Simulation summary

We ran r2SCAN meta-GGA on a nitrogen interstitial defect (N_i) in Al3GaO6 [No. 148] and found that its interstitial nitrogen binding energy is -6.50 eV, its volume occupied by a single inserted N atom is 10.8 Å³ and its change in total magnetization of the cell upon insertion of one N atom is 1 μB.

When a nitrogen interstitial defect (N_i) in B3Co10Ga [No. 225] is calculated with r2SCAN meta-GGA, the interstitial nitrogen binding energy is -0.95 eV, the volume occupied by a single inserted N atom is 7.0 Å³ and the change in total magnetization of the cell upon insertion of one N atom is 0.91 μB.

When a nitrogen interstitial defect (N_i) in alpha-CNb2 [No. 62] is calculated with r2SCAN meta-GGA, the interstitial nitrogen binding energy is 2.16 eV, the volume occupied by a single inserted N atom is 2.0 Å³ and the change in total magnetization of the cell upon insertion of one N atom is 0.00 μB.

When a nitrogen interstitial defect (N_i) in Ni31Si12 [No. 150] is calculated with r2SCAN meta-GGA, the interstitial nitrogen binding energy is -1.19 eV, the volume occupied by a single inserted N atom is 8.3 Å³ and the change in total magnetization of the cell upon insertion of one N atom is 0.00 μB.